Cu8Al15SbO32 (C2/m) / r²SCAN+U / largest atomic moment: 0.62 μB / magnetisation: 0.00 T / size of the spin polarisation at Fermi level: 0.00 % / lead of parallel spins over the best other order: -6 meV per magnetic atom
RuGa15Cu16Se24S8 (P1, No. 1) / DFT-r2SCAN / largest atomic moment: 0.51 μB / magnetisation: 0.00 T / lead of parallel spins over the best other order: -4 meV per magnetic atom
AlFe4Tc (P-1, No. 2) / DFT-r2SCAN / largest atomic moment: 2.74 μB / magnetisation: 1.54 T / size of the spin polarisation at Fermi level: 13 % / lead of parallel spins over the best other order: 10 meV per magnetic atom
Eu3In (P63/mmc) / r²SCAN+rVV10 / largest atomic moment: 7.06 μB / magnetisation: 1.99 T / size of the spin polarisation at Fermi level: 58 % / lead of parallel spins over the best other order: 4 meV per magnetic atom
Ga2NiCe (Cmmm, No. 65) / DFT-r2SCAN (remark: the magnetic order is undecided) / largest atomic moment: 0.86 μB / magnetisation: 0.00 T / size of the spin polarisation at Fermi level: 0.00 % / lead of parallel spins over the best other order: -3 meV per magnetic atom
Sm3Co2Ge3 (Cmcm) / DFT-r2SCAN (remark: 4f moments left out) / largest atomic moment: 1.43 μB / magnetisation: 0.00 T / size of the spin polarisation at Fermi level: 0.00 % / lead of parallel spins over the best other order: -9 meV per magnetic atom
UFeBa2O6 (Fm-3m, No. 225) / r²SCAN+U / largest atomic moment: 4.01 μB / magnetisation: 0.48 T / lead of parallel spins over the best other order: 20 meV per magnetic atom
Sc7Ge2Te2 (Imm2) / DFT-r2SCAN / largest atomic moment: 0.41 μB / magnetisation: 0.00 T / size of the spin polarisation at Fermi level: 0.00 % / lead of parallel spins over the best other order: -10 meV per magnetic atom
DyNd (R3m, No. 160) / r²SCAN+rVV10 (remark: 4f moments left out) / largest atomic moment: 0.24 μB / magnetisation: 0.01 T / size of the spin polarisation at Fermi level: 9 % / lead of parallel spins over the best other order: -22 meV per magnetic atom
ScCo3C (Pm-3m) / r²SCAN+rVV10 / largest atomic moment: 1.22 μB / magnetisation: 0.66 T / size of the spin polarisation at Fermi level: 26 % / lead of parallel spins over the best other order: 16 meV per magnetic atom
cobalt pentlandite (Co9S8) / DFT-r2SCAN (remark: the magnetic order is undecided) / largest atomic moment: 0.29 μB / magnetisation: 0.00 T / size of the spin polarisation at Fermi level: 0.00 % / lead of parallel spins over the best other order: -0.4 meV per magnetic atom
Co6FeGe (P-6m2, No. 187) / DFT-r2SCAN / largest atomic moment: 2.93 μB / magnetisation: 1.66 T / size of the spin polarisation at Fermi level: 70 % / lead of parallel spins over the best other order: 83 meV per magnetic atom
KSbO3-type Ir3Bi3O11 / DFT-r2SCAN (remark: the magnetic order is undecided) / largest atomic moment: 0.28 μB / magnetisation: 0.00 T / size of the spin polarisation at Fermi level: 0.00 % / lead of parallel spins over the best other order: -10 meV per magnetic atom
V16CuSi7O56 (R-3, No. 148) / DFT-r2SCAN (remark: the magnetic order is undecided) / largest atomic moment: 1.05 μB / magnetisation: 0.01 T / size of the spin polarisation at Fermi level: 46 % / lead of parallel spins over the best other order: 2 meV per magnetic atom
Rh15Mn16LaSi16 (Cm, No. 8) / DFT-r2SCAN / largest atomic moment: 3.86 μB / magnetisation: 1.02 T / size of the spin polarisation at Fermi level: 21 % / lead of parallel spins over the best other order: 4 meV per magnetic atom
Mn2ZnN (Cmcm) / DFT-r2SCAN / largest atomic moment: 3.06 μB / lead of parallel spins over the best other order: -252 meV per magnetic atom